{"compound": "reaction Ti(N(CH3)2)2* → Ti(CH3NCH2)(N(CH3)2)* + H* on Al-terminated Al3Ti(110)", "method": "RPBE//rev-vdW-DF2", "remark": "the barrier may be too low, as DFT didn't follow the whole path", "transition-state energy relative to the adsorbed reactant [eV]": 0.56}
{"compound": "dissociation of adsorbed CH3CCH2 into adsorbed CH3CCH and H on the Ni/Si-terminated NiSi(111) surface", "method": "RPBE//rev-vdW-DF2", "transition-state energy relative to the adsorbed reactant [eV]": 1.42}
{"compound": "dissociation of adsorbed Mo(NH2)F3 into adsorbed Mo(NH)F3 and H on Mo/N-terminated β-Mo2N(001)", "method": "r2SCAN+rVV10//rev-vdW-DF2", "remark": "the same calculation in rev-vdW-DF2 missed its lab check; may include the slab's own magnetism; the program warned about an electronic state", "transition-state energy relative to the adsorbed reactant [eV]": 1.45}
{"compound": "reaction cyclo[C(CH2CH3)(SiI3)CHCHCHCH]* → cyclo[C(CH2CH3)(SiI2)CHCHCHCH]* + I* on Si-terminated CoSi2(111)", "method": "RPBE//rev-vdW-DF2", "remark": "the reactant is unbound in this method, so this means little", "transition-state energy relative to the adsorbed reactant [eV]": 0.71}